DFT results

Within r2SCAN+rVV10, a surface Mo atom (bonded to 2 O and 10 Mo, and to O and C of the adsorbate; 1.1 Å below the adsorbate-free surface's top heavy atom) beside reacted tricarbonyl(2,3-dimethylbutadiene)ruthenium (split into C8H10O2Ru (on Mo and O) and CO (on Mo)) on Mo(110)-(2×1) with 0.5 ML of O in threefold hollow sites (at a coverage of 0.89/nm²) (remark: other products may be lower) is found to have a shortest Mo-O bond distance of 2.05 Å, a largest bonded Mo–O distance of 2.07 Å, a minimum Mo–Mo bond length of 2.62 Å, a d_max(Mo–Mo) of 3.20 Å, a substrate–adsorbate bond distance d(Mo–O) of 2.27 Å and a substrate–adsorbate bond distance d(Mo–C) of 2.55 Å.